When orthorhombic RhCuAl₄ (Cmmm) (at 15 GPa) is calculated with DFT-r2SCAN, the volume is 15 Å³ per atom. We ran DFT-PBE on elpasolite Cs₂LiLaCl₆ (at 4 GPa) and found that its volume is 28 Å³ per atom.